Y<sub>2</sub>ZnTiO<sub>6</sub> (R3) by DFT-r2SCAN => volume 12 A^3/atom
La<sub>2</sub>FeC<sub>2</sub> (C2/m) by DFT-r2SCAN => net spin moment 0.0 μB/atom
Sr<sub>2</sub>Pa(SH)S<sub>4</sub> (Cmc2<sub>1</sub>) by DFT-r2SCAN => electron density-of-states effective mass 18 mₑ, N<sub>C</sub> (300 K) 1.9e+21 cm⁻³, energy offset of the second conduction band from the first 0.00 eV, m<sub>h</sub> 2.9 mₑ, DOS effective mass m*<sub>DOS</sub> (holes) 3.0 mₑ, VB effective density of states at 300 K 1.3e+20 cm⁻³
Ca<sub>4</sub>Ga<sub>3</sub>Ge (Pmm2) by DFT-r2SCAN => formation energy -0.6 eV per atom
LaSbTe (I4/mmm) by r2SCAN+rVV10 => imaginary part of the interband dielectric function at 3 eV 10, imaginary part of the interband dielectric function at 5 eV 9.3
V<sub>5</sub>W<sub>2</sub>Cr<sub>2</sub> (P-1) by DFT-r2SCAN => density of states at the Fermi energy including spin-orbit interaction 0.90 per eV per atom, cohesive energy with SOC 5.02 eV per atom
EuIn<sub>2</sub>P<sub>2</sub> (P6<sub>3</sub>/mmc) by r2SCAN+rVV10 => real part of the dielectric function at 633 nm 12, imaginary part of the dielectric function at 633 nm 2.9
Y4PS3 (Pm-3m) by DFT-r2SCAN => volume 22 A^3/atom
Ag<sub>2</sub>VO(P<sub>2</sub>O<sub>7</sub>) (P2<sub>1</sub>/c) by r2SCAN+U => VBM offset between the two spin channels 0.12 eV, energy separation between the spin-up and spin-down conduction band minima 0.04 eV
Ta<sub>5</sub>Nb<sub>4</sub>Au<sub>2</sub> (P-1) by DFT-r2SCAN => PDOS(E<sub>F</sub>) of tantalum 5d orbitals per eV per atom of Ta 0.86, PDOS(E<sub>F</sub>) of niobium 4d orbitals per eV per atom of Nb 0.91, PDOS(E<sub>F</sub>) of gold 5d orbitals per eV per atom of Au 0.20
TlGeCl<sub>3</sub> (P2<sub>1</sub>/m) by r2SCAN+rVV10 => energy separation between the two highest valence bands 0.00 eV
Ag15ZnIn4 (P4/mmm) by DFT-r2SCAN => absorptive part ε<sub>2</sub> of the interband dielectric function averaged from 800 to 2500 nm 24
La<sub>2</sub>ZnSn (P2<sub>1</sub>/m) by DFT-r2SCAN => Sn 5s orbital occupancy per atom 1.4, occupied Sn 5s band centre relative to E<sub>F</sub> -7.17 eV, Sn 5p orbital occupancy per atom 3.2, occupied Sn 5p band centre relative to E<sub>F</sub> -1.74 eV
Pt<sub>2</sub>VAl (P4/mmm) by DFT-r2SCAN => reflectivity at 450 nm 56 %, reflectivity at 550 nm 54 %, reflectivity at 633 nm 53 %, reflectivity at 650 nm 53 %
C<sub>15</sub>H<sub>15</sub>I<sub>2</sub>NO<sub>4</sub>S<sub>2</sub> (P-1) by r2SCAN+rVV10 => volume 11 A^3/atom
Y<sub>2</sub>MgTe<sub>4</sub> (Fd-3m) by r2SCAN+rVV10 shifted to the HSE06 gap => 589 nm absorption coefficient due to k-conserving transitions 0.61 per μm, η<sub>max</sub> of an ideal 0.5 μm thick solar cell (direct transitions only) 11.0 %